Computed values

LDA gives PdAl2 (Fm-3m) a mean atomic volume of 16.6 Å³ per atom.